Computed values

BaRhAsO6 [P312] was studied in DFT (PBEsol), where its ΔH_f equals -1.54 eV per atom.
Within DFT (PBEsol), MoW₂Ta₂N₅ [P3m1] (uniaxial strain ∥ [0001]: +2.4%, transverse dimensions constant) is found to have an average nearest-neighbour interatomic distance of 2.195 Å, a minimum first-shell coordination distance d_min of N of 2.162 Å and a maximum distance from N to its first-shell neighbors of 2.252 Å.
Within HSE06 hybrid DFT, monteponite (cadmium oxide) is found to have a calculated energy band gap of 0.86 eV. Measurements on it find an optical gap of 2.1 eV (mostly optical data, may exceed electronic gap).
Within r2SCAN+D3(BJ)-ATM, Nb₂LuK₃O₈ [P-3m1] is found to have a ΔH_f of -2.85 eV per atom.
SnSc₂CaO₆ [R3] was studied in DFT-LDA, where its V/N equals 11.9 Å^3/atom.
Within DFT (PBEsol), Sr₂SbBr [P4/mmm] is found to have a B_0 of 31 GPa.
Within DFT (PBEsol), Co2NiIn2 [R3m] is found to have a ΔH_f of 0.18 eV per atom.
Pb5S4Te [R-3m] (+1% biaxial strain in the (11-20) plane) was studied in r2SCAN meta-GGA, where its energy difference ΔE with respect to the unstrained lattice equals 1.709 meV atom⁻¹ and its mean biaxial stress (tension positive) equals 0.958 GPa.
InTi [P4/mmm] (in the unit cell of MnIn) was studied in TM, where its electronic DOS in a window of about ±0.2 eV centered on the Fermi energy equals 0.686 states/eV per atom and its average band velocity magnitude at E_F equals 4.011 10⁵ m/s.
Zn₃Si [P6₃/mmc] was studied in r2SCAN-L (remark: doubtful: it relaxed to a cell whose proportions differ from the given one's by over 8%), where its electronic DOS in a window of about ±0.2 eV centered on the Fermi energy equals 0.359 states/eV per atom.
La₂Si [Cmcm] was studied in DFT-LDA (remark: doubtful: it includes the strain energy of another functional's geometry), where its ΔH_f equals -0.43 eV per atom.
CaPbTe2 [R-3m] was studied in GW (G0W0@PBE), where its calculated energy band gap equals 2.10 eV.
Al₂In₅As₅Sb₂ [R3m] was studied in PET-MAD-S 1.6 (machine-learned potential), where its lowest zone-centre optic mode frequency (negative when imaginary) equals 24.02 cm⁻¹, its average κ_L at room temperature equals 10.41 W m⁻¹ K⁻¹, its phonon thermal conductivity κ_ph in the plane normal to c at room temperature equals 12.02 W m⁻¹ K⁻¹, its c-axis component of the lattice thermal conductivity tensor at room temperature equals 7.172 W m⁻¹ K⁻¹ and its average lattice thermal conductivity of the isotopically pure crystal at room temperature equals 10.43 W m⁻¹ K⁻¹.
Cs₃SbS₃ [R3m] was studied in r2SCAN meta-GGA, where its V/N equals 38.1 Å^3/atom.
Within DFT (PBEsol), AlPt₆Mg [P4/mmm] is found to have a V/N of 14.7 Å^3/atom.
Within DFT (PBEsol), MoNb₇Ta₄ [I4/mmm] is found to have an electronic DOS in a window of about ±0.4 eV centered on the Fermi energy of 1.263 states/eV per atom, a maximum zone-centre phonon frequency ω_max of the modelled cell of 219.8 cm⁻¹ and a mixing enthalpy with respect to P4/mmm TaMo₂ and P4/mmm TaNb₂ of 0.283 meV atom⁻¹.